ordered Ge₀.₁₂₅Si₀.₈₇₅ (P4̄3m) by r2SCAN, harmonic → lowest optical phonon at Γ (negative if imaginary) by r2SCAN 130 cm⁻¹, highest phonon at Γ without the LO shift by r2SCAN 507 cm⁻¹, lowest phonon among the waves that double the cell (negative if imaginary) by r2SCAN 92 cm⁻¹, most imaginary phonon (negative, or 0 if there is none) by r2SCAN 0 cm⁻¹, top of the phonon spectrum by r2SCAN 507 cm⁻¹, mean phonon frequency by r2SCAN 318 cm⁻¹
FeB-type TiSi (Pnma) by r2SCAN, harmonic → lowest optical phonon at Γ (negative if imaginary) by r2SCAN 174 cm⁻¹, highest phonon at Γ without the LO shift by r2SCAN 464 cm⁻¹, lowest phonon among the waves that double the cell (negative if imaginary) by r2SCAN 115 cm⁻¹, most imaginary phonon (negative, or 0 if there is none) by r2SCAN 0 cm⁻¹, top of the phonon spectrum by r2SCAN 465 cm⁻¹, mean phonon frequency by r2SCAN 297 cm⁻¹
Zn₇Ag (Fm3̄m) by r2SCAN, harmonic → lowest optical phonon at Γ (negative if imaginary) by r2SCAN 83 cm⁻¹, highest phonon at Γ without the LO shift by r2SCAN 200 cm⁻¹, lowest phonon among the waves that double the cell (negative if imaginary) by r2SCAN 60 cm⁻¹, most imaginary phonon (negative, or 0 if there is none) by r2SCAN 0 cm⁻¹, top of the phonon spectrum by r2SCAN 200 cm⁻¹, mean phonon frequency by r2SCAN 118 cm⁻¹
NiAs-type TiSb (P63/mmc) by r2SCAN, harmonic → lowest optical phonon at Γ (negative if imaginary) by r2SCAN 140 cm⁻¹, highest phonon at Γ without the LO shift by r2SCAN 243 cm⁻¹, lowest phonon among the waves that double the cell (negative if imaginary) by r2SCAN 50 cm⁻¹, most imaginary phonon (negative, or 0 if there is none) by r2SCAN 0 cm⁻¹, top of the phonon spectrum by r2SCAN 248 cm⁻¹, mean phonon frequency by r2SCAN 165 cm⁻¹
Al₂IrSi₂ (C2/m) by r2SCAN, harmonic → lowest optical phonon at Γ (negative if imaginary) by r2SCAN 73 cm⁻¹, highest phonon at Γ without the LO shift by r2SCAN 439 cm⁻¹, lowest phonon among the waves that double the cell (negative if imaginary) by r2SCAN 49 cm⁻¹, most imaginary phonon (negative, or 0 if there is none) by r2SCAN 0 cm⁻¹, top of the phonon spectrum by r2SCAN 453 cm⁻¹, mean phonon frequency by r2SCAN 245 cm⁻¹
SnGa₂Ta₅ (Fmmm) by r2SCAN, harmonic → lowest optical phonon at Γ (negative if imaginary) by r2SCAN -23 cm⁻¹, highest phonon at Γ without the LO shift by r2SCAN 282 cm⁻¹, lowest phonon among the waves that double the cell (negative if imaginary) by r2SCAN -15 cm⁻¹, most imaginary phonon (negative, or 0 if there is none) by r2SCAN -23 cm⁻¹, top of the phonon spectrum by r2SCAN 282 cm⁻¹
BiScO4 (P2/c) by r2SCAN+rVV10, harmonic → lowest optical phonon at Γ (negative if imaginary) by r2SCAN 117 cm⁻¹, highest phonon at Γ without the LO shift by r2SCAN 681 cm⁻¹, lowest phonon among the waves that double the cell (negative if imaginary) by r2SCAN 66 cm⁻¹, most imaginary phonon (negative, or 0 if there is none) by r2SCAN 0 cm⁻¹, top of the phonon spectrum by r2SCAN 701 cm⁻¹, mean phonon frequency by r2SCAN 351 cm⁻¹
Sc2PtGe (Fm-3m), element: Ge by r2SCAN, harmonic → lowest optical phonon at Γ (negative if imaginary) by r2SCAN -74 cm⁻¹, highest phonon at Γ without the LO shift by r2SCAN 222 cm⁻¹, lowest phonon among the waves that double the cell (negative if imaginary) by r2SCAN -71 cm⁻¹, most imaginary phonon (negative, or 0 if there is none) by r2SCAN -74 cm⁻¹, top of the phonon spectrum by r2SCAN 285 cm⁻¹